First-principles data

HSE06 on r2SCAN geometries gives an In atom (with a share of the trapped electrons; neighbours O at 2.11, 2.25, 2.34 and 2.50 Å; nearest metal In at 3.25 Å; 2.19 Å from the defect) at an O vacancy (charge 0; the missing O was bonded to 1 In, 1 Ga and 1 Zn; nearest metals Zn at 2.2 Å, In at 2.2 Å, Ga at 2.6 Å, Zn at 3.2 Å and Zn at 3.3 Å) in amorphous InGaZnO4 with a low mass density of 5.53 g cm⁻³ (remark: such values missed their lab check, which had only other elements; a learned potential made the glass; it may ionize in a larger cell) a quadrupole coupling C_Q of ¹¹⁵In of -299 MHz and a field-gradient asymmetry η of 0.35.